We ran ωB97M-V without VV10//ωB97X-D3(BJ) on gaseous SnF2I (name: difluoroiodotin) (remark: not checked against measurements) and found that its isotropic static electronic polarizability is 11.2 Å³. We ran ωB97M-V without VV10//ωB97X-D3(BJ) on gaseous TiCl4 (name: titanium tetrachloride) (remark: not checked against measurements) and found that its isotropic static electronic polarizability is 13.9 Å³. When gaseous GeMe3Cl (name: chlorotrimethylgermane) is calculated with ωB97M-V without VV10//ωB97X-D3(BJ) (remark: not checked against measurements), the isotropic static electronic polarizability is 12.4 Å³. When gaseous MoCl5(SH) (name: pentachloro(sulfanyl)molybdenum) is calculated with ωB97M-V without VV10//ωB97X-D3(BJ) (remark: not checked against measurements), the isotropic static electronic polarizability is 22.8 Å³.